Formula & Space group & Case & Method & Remark & [ρ(B) − ρ(0)]/ρ(0) (orbital, B ⊥ J, mean of three axes, Bλ = 100 T nm) [%] & [ρ(B) − ρ(0)]/ρ(0) (orbital, B ⊥ J, mean of three axes, Bλ = 1000 T nm) [%] & Longitudinal orbital MR ratio [ρ(B) − ρ(0)]/ρ(0) at Bℓ = 100 T nm, three-axis mean [%] & Longitudinal orbital MR ratio [ρ(B) − ρ(0)]/ρ(0) at Bℓ = 1000 T nm, three-axis mean [%] \\
\hline
MoPt2Si3 & Pmc21 & r2SCAN structure, axes a < c < b & PBEsol + Boltzmann transport with a constant mean free path & not checked against measurements & 0.64 & 31 & 0.21 & 7.2 \\